We ran ωB97M-V/C-PCM//B3LYP-D4 on the aqueous cleavage of the Hf-O bond of Hf(OH)F2-OHf(OH)3 (a cluster model of HfO2) by HF2⁻ (3 further explicit waters, etchant at 1 mol/L, a path on which the metal first binds the new group) (remark: this method missed its lab check; the metal has fewer neighbors than in many solids, so may react far more easily than its film; the metal may hold too few waters; ωB97M-V's barriers on metals are below measured ones; forms with a further bridge, which can be much lower, were left out) and found that its Δ‡G at 25 °C (greatest increase from the reactants or any preceding local minimum) is 59.5 kJ/mol and its decadic logarithm of the Eyring–Polanyi rate per bond in s⁻¹ at 25 °C with etchant at 1 mol dm⁻³ is 2.4. We ran LC-ωPBE-D3(BJ)/SMD//B3LYP-D4 on the aqueous oxidation of the Ge-H bond of Ge(GeH3)3-H (a germanium cluster model) by H2O2 with NH3 (3 extra explicit H2O, preassociated etchant at 1 mol/L, concerted oxidation) (remark: this method missed its lab check; ωB97M-V's barriers for Ge and SiGe are far above those from measured etch rates) and found that its Δ‡G at 25 °C (greatest increase from the reactants or any preceding local minimum) is 165.1 kJ/mol and its decadic logarithm of the Eyring–Polanyi rate per bond in s⁻¹ at 25 °C with the pre-formed etchant complex at 1 mol dm⁻³ is -16.1. We ran LC-ωPBE-D3(BJ)/SMD//B3LYP-D4 on the aqueous cleavage of the Si-Ge bond of SiH-Ge at a corner of a ten-atom cage cut from silicon and capped with H, as on a (111) face, with Si elsewhere (a cluster model of SiGe) by water (+3 explicit H2O, pure H2O, direct, no adduct, not the lowest path found) (remark: this method missed its lab check; rough, as a constrained structure stands in for a saddle; ωB97M-V's barriers for Ge and SiGe are far above those from measured etch rates) and found that its Δ‡G at 25 °C (greatest increase from the reactants or any preceding local minimum) is 151.9 kJ/mol. We ran LC-ωPBE-D3(BJ)/SMD//B3LYP-D4 on Si–O scission in SiO2 by F⁻(aq) with NH4⁺(aq) (cluster model: Si(OSiH3)(OH)F-OSiH3) (3 additional explicit water molecules, 1 M preassociated etchant, associative pathway) (remark: this method missed its lab check) and found that its Δ‡G at 25 °C (greatest increase from the reactants or any preceding local minimum) is 74.2 kJ/mol and its decadic logarithm of the Eyring–Polanyi rate per bond in s⁻¹ at 25 °C with the pre-formed etchant complex at 1 mol dm⁻³ is -0.2. When Ta-N bond breaking at the oxidized surface of tantalum nitride (modeled by the cluster TaO(OH)2-NHTaO(OH)2) by an aqueous F⁻ etchant (3 additional explicit water molecules, 1 M etchant, pathway in which the metal first binds the incoming group) is calculated with PBE0-D3(BJ)/SMD//B3LYP-D4 (remark: this method missed its lab check; the metal has fewer neighbors than in many solids, so may react far more easily than its film; the metal may hold too few waters; ωB97M-V's barriers on metals are below measured ones; forms with a further bridge, which can be much lower, were left out), the Δ‡G at 25 °C (greatest increase from the reactants or any preceding local minimum) is 36.2 kJ/mol and the decadic logarithm of the Eyring–Polanyi rate per bond in s⁻¹ at 25 °C with etchant at 1 mol dm⁻³ is 6.5. We ran ωB97M-V/SMD//B3LYP-D4 on the aqueous reaction between the OH⁻ anion and SiH2(OH)-H that breaks the Si–H bond (extra explicit waters: 3, etchant: 1 M, mechanism: associative) (remark: this method missed its lab check) and found that its Δ‡G at 25 °C (greatest increase from the reactants or any preceding local minimum) is 56.2 kJ/mol, its decadic logarithm of the Eyring–Polanyi rate per bond in s⁻¹ at 25 °C with etchant at 1 mol dm⁻³ is 2.9 and its log_10 of the per-bond second-order Eyring rate constant (M⁻¹ s⁻¹) at 25 °C in the dilute limit is 5.0. We ran r²SCAN-D4/SMD//B3LYP-D4 on the aqueous cleavage of the Si-O bond of Si(OH)3-OB(OH)3⁻ (a cluster model of borosilicate glass) by water (helped by NH3) (3 further explicit waters, etchant at 1 mol/L, associative path) (remark: this method missed its lab check) and found that its Δ‡G at 25 °C (greatest increase from the reactants or any preceding local minimum) is 50.3 kJ/mol and its decadic logarithm of the Eyring–Polanyi rate per bond in s⁻¹ at 25 °C with etchant at 1 mol dm⁻³ is 4.0. We ran r²SCAN-D4/SMD//B3LYP-D4 on the aqueous cleavage of the Si-O bond of Si(CH3)(OH)2-OSiH3 (a cluster model of a low-k organosilicate) by HF2⁻ (4 further explicit waters, etchant at 1 mol/L, associative path) (remark: this method missed its lab check) and found that its Δ‡G at 25 °C (greatest increase from the reactants or any preceding local minimum) is 48.3 kJ/mol and its decadic logarithm of the Eyring–Polanyi rate per bond in s⁻¹ at 25 °C with etchant at 1 mol dm⁻³ is 4.3. When acid hydrolysis of the Ge–N bond by aqueous H3O⁺ in the GeF3-NHGe(OH)3 cluster model of an oxidized germanium nitride surface (extra explicit waters: 3, etchant: 1 M, mechanism: associative) is calculated with r²SCAN-D4/SMD//B3LYP-D4 (remark: this method missed its lab check; probably too high, as the hydronium must stay beside the bond), the ΔG‡ at 25 °C (maximum rise in G from the reactants or any prior on- or off-path minimum) is 56.7 kJ/mol and the decadic logarithm of the Eyring–Polanyi rate per bond in s⁻¹ at 25 °C with etchant at 1 mol dm⁻³ is 2.9. When Si–Cl bond rupture by F⁻(aq) in the post-halogen-etch silicon model cluster Si(SiH3)3–Cl (etchant 1 mol dm⁻³, 1 additional explicit solvent water, associative mechanism) is calculated with r²SCAN-D4/SMD//B3LYP-D4 (remark: this method missed its lab check; rough, as its top isn't a saddle; with so few waters the barrier may be far off), the Δ‡G at 25 °C (greatest increase from the reactants or any preceding local minimum) is 21.5 kJ/mol and the decadic logarithm of the Eyring–Polanyi rate per bond in s⁻¹ at 25 °C with etchant at 1 mol dm⁻³ is 9.0. When the rupture of the silicon–silicon bond in a SiH(OH)2-SiH3 cluster representing silicon by HF together with H3O⁺ in aqueous medium (reactants plus 3 explicit H2O, preformed etchant complex conc. 1 M, associative mechanism, alt. to lowest path found) is calculated with ωB97M-V/C-PCM//B3LYP-D4 (remark: this method missed its lab check), the Δ‡G at 25 °C (greatest increase from the reactants or any preceding local minimum) is 122.5 kJ/mol. We ran r²SCAN-D4/SMD//B3LYP-D4 on the HF/H3O⁺ etching of the Si-H bond of the Si(GeH3)3-H cluster (model for SiGe) in water (extra explicit H2O: 3, etchant: 1 mol/L, preassociated, pathway: direct, no adduct) (remark: this method missed its lab check) and found that its Δ‡G at 25 °C (greatest increase from the reactants or any preceding local minimum) is 99.2 kJ/mol and its decadic logarithm of the Eyring–Polanyi rate per bond in s⁻¹ at 25 °C with the pre-formed etchant complex at 1 mol dm⁻³ is -4.6.